{"compound": "Zn5SeS4", "space_group": "I-4m2", "method": "DFT-r2SCAN", "remark": "signs depend on the cell's orientation", "piezoelectric stress coefficient e15 [C/m²]": -0.10, "piezoelectric stress coefficient e31 [C/m²]": -0.10}
{"compound": "S3 Sn1 Sr1", "space_group": "#62", "system": "600 K", "method": "DFT-r2SCAN", "frequency below which phonons contribute 50% of κ_L [1/cm]": 46, "frequency below which phonons contribute 90% of κ_L [1/cm]": 134}
{"compound": "ScCrTeO6", "space_group": "P-31c", "method": "r²SCAN+U", "nearest-neighbour bond length d(Te–O) [angstrom]": 1.93, "nearest-neighbour bond length d(Cr–O) [angstrom]": 1.98, "nearest-neighbour bond length d(Sc–O) [angstrom]": 2.15}
{"compound": "B9 Ba3 In1 O18", "space_group": "#176", "method": "DFT-r2SCAN", "energy above the convex hull [meV/atom]": 4, "cohesive energy E_c [eV atom⁻¹]": 6.48, "D_calc [g/cm³]": 4.12}
{"compound": "V2C", "space_group": "Pbcn", "method": "DFT-r2SCAN", "percent change in lattice parameter a per 1% change in volume": 0.36, "per cent change in b-axis length for a unit-cell volume change of 1 per cent": 0.30, "Δc/c (%) per 1% ΔV/V": 0.34}
{"compound": "Ca2 Co1 O6 Re1", "space_group": "#14", "method": "r²SCAN+U", "phonon band center [1/cm]": 330, "first-moment Debye temperature [K]": 633, "width of the widest forbidden frequency range between phonon bands [1/cm]": 22, "ZPE [meV/atom]": 61.4, "specific heat c_v at 298 K [J g⁻¹ K⁻¹]": 0.470}
{"compound": "Al2Se3", "space_group": "P3m1", "method": "r²SCAN+rVV10", "one-dimensional rms displacement of Al atoms at 0 K [angstrom]": 0.054, "one-dimensional rms displacement of Se atoms at 0 K [angstrom]": 0.043}
{"compound": "ν-dysprosium borate", "space_group": "#2", "system": "300 K", "method": "DFT-r2SCAN", "κ_lat [W/m-K]": 3.2, "isotopically pure lattice thermal conductivity [W/m-K]": 3.2, "κ_L at 100 nm grain size [W/m-K]": 2.5, "lattice component of thermal diffusivity [mm²/s]": 1.3, "volumetric heat capacity at constant volume [MJ/(m³ K)]": 2.45, "heat-capacity-weighted anharmonic linewidth-to-frequency ratio in percent": 2.6}
{"compound": "Sr3Mn2O7", "space_group": "I4/mmm", "method": "r²SCAN+U", "strontium phonon band centre [1/cm]": 152, "manganese phonon band centre [1/cm]": 318, "oxygen phonon band centre [1/cm]": 394}
{"compound": "Zr2N2S", "space_group": "P-3m1", "system": "at 600 K", "method": "DFT-r2SCAN", "cubic-to-harmonic force ratio in percent at classical thermal displacements": 18, "4ph percentage of the scattering rate of heat-carrying modes": 9, "tunnelling contribution as a percentage of thermal conductivity": 2}
{"compound": "B4 La2 O9", "space_group": "#2", "system": "mobile electrons", "method": "r²SCAN + SOC", "remark": "The electrons are so heavy that they may hop rather than move in bands, which the calculation assumes", "thermopower at 600 K for a doping level of 1e+18 cm⁻³ [μV K⁻¹]": -821, "thermopower at 600 K for a doping level of 1e+19 cm⁻³ [μV K⁻¹]": -623, "thermopower at 600 K for a doping level of 1e+20 cm⁻³ [μV K⁻¹]": -424, "thermopower at 600 K for a doping level of 1e+21 cm⁻³ [μV K⁻¹]": -223}
{"compound": "F5 Sr1 Tl1", "space_group": "#15", "method": "DFT-r2SCAN", "maximum phonon wavenumber [1/cm]": 472, "highest LO phonon frequency at Γ [1/cm]": 472, "phonon band center [1/cm]": 228, "first-moment Debye temperature [K]": 437, "width of the widest forbidden frequency range between phonon bands [1/cm]": 0, "ZPE [meV/atom]": 42.3}
{"compound": "Ga2 S1 Te3 Zn1", "space_group": "#1", "system": "mobile electrons", "method": "HSE06 + SOC", "max. power factor/τ (Seebeck magnitude ≥ 100 μV/K, T = 300 K) [×10¹⁰ W/(m K² s)]": 2.1, "max. power factor/τ (Seebeck magnitude ≥ 100 μV/K, T = 600 K) [×10¹⁰ W/(m K² s)]": 17, "max. power factor/τ (Seebeck magnitude ≥ 100 μV/K, T = 900 K) [×10¹⁰ W/(m K² s)]": 44}
{"compound": "Au3 S3 Sb1", "space_group": "#161", "method": "DFT-r2SCAN", "⟨ħω_LO⟩ [meV]": 18}
{"compound": "Ag1 F6 Ti1", "space_group": "#12", "method": "r²SCAN+rVV10", "remark": "has imaginary modes; without LO-TO splitting", "highest optical phonon frequency at Γ [1/cm]": 641}
{"compound": "Ag1 Al1 Cd2 Te4", "space_group": "#121", "method": "r²SCAN+rVV10 and r²SCAN", "remark": "signs depend on the cell's orientation", "piezoelectric coefficient d14 [pC/N]": -7.0, "piezoelectric coefficient d36 [pC/N]": -3.0}
{"compound": "Cd1 Hg1 S1 Se1", "space_group": "#160", "method": "HSE06 + SOC", "S (undoped, τ ∝ 1/DOS, 300 K) [μV K⁻¹]": -972, "S (undoped, τ ∝ 1/DOS, 600 K) [μV K⁻¹]": -489, "S (undoped, τ ∝ 1/DOS, 900 K) [μV K⁻¹]": -319}
{"compound": "Al1 Nb1 V2", "space_group": "#225", "system": "300 K", "method": "DFT-r2SCAN", "κ_lat [W/m-K]": 62, "isotopically pure lattice thermal conductivity [W/m-K]": 62, "κ_L at 100 nm grain size [W/m-K]": 35, "lattice component of thermal diffusivity [mm²/s]": 26, "volumetric heat capacity at constant volume [MJ/(m³ K)]": 2.40, "heat-capacity-weighted anharmonic linewidth-to-frequency ratio in percent": 0.25}
{"compound": "La1 S3 Sc1", "space_group": "#62", "system": "600 K", "method": "DFT-r2SCAN", "κ_lat [W/m-K]": 1.2, "isotopically pure lattice thermal conductivity [W/m-K]": 1.2, "κ_L at 100 nm grain size [W/m-K]": 1.1, "lattice component of thermal diffusivity [mm²/s]": 0.63, "volumetric heat capacity at constant volume [MJ/(m³ K)]": 1.87, "heat-capacity-weighted anharmonic linewidth-to-frequency ratio in percent": 4.8}
{"compound": "K1 Nb1 S2", "space_group": "#194", "system": "300 K", "method": "DFT-r2SCAN", "phononic part of the thermal conductivity for heat flow along the crystallographic a axis [W/m-K]": 16, "κ_L,b [W/m-K]": 16, "κ_lat (c axis) [W/m-K]": 5.8}
{"compound": "F6 Ge1 Ni1", "space_group": "#163", "system": "600 K", "method": "r²SCAN+U", "frequency below which phonons contribute 50% of κ_L [1/cm]": 65, "frequency below which phonons contribute 90% of κ_L [1/cm]": 177}
{"compound": "Sr3B2S6", "space_group": "C2/c", "method": "DFT-r2SCAN", "strongest infrared line wavenumber [1/cm]": 860, "highest infrared intensity among the vibrational modes [km/mol]": 975, "ΣI_IR [km/mol]": 4210, "maximum polar-mode LO frequency ω_LO [1/cm]": 888}
{"compound": "Sr2La2O5", "space_group": "Cmce", "system": "at 300 K", "method": "DFT-r2SCAN", "cubic-to-harmonic force ratio in percent at classical thermal displacements": 13, "4ph percentage of the scattering rate of heat-carrying modes": 10, "tunnelling contribution as a percentage of thermal conductivity": 25}
{"compound": "Cu2In2Te3S", "space_group": "C2", "system": "electrons", "method": "r²SCAN + SOC", "remark": "The undoped crystal's own electrons and holes change the coefficient by 10 μV/K or more up to 10¹⁸ per cm³ at 600 K and up to 10¹⁹ at 900 K, and the second set's often at heavier doping and lower temperature too. Those values hang on the gap, and on giving electrons and holes the same relaxation time. r2SCAN usually makes a gap too narrow. HSE06 gives these bands a gap of 0.85 eV", "thermopower at room temperature for a doping level of 1e+18 cm⁻³ [μV K⁻¹]": -171, "thermopower at room temperature for a doping level of 1e+19 cm⁻³ [μV K⁻¹]": -59, "thermopower at room temperature for a doping level of 1e+20 cm⁻³ [μV K⁻¹]": -55}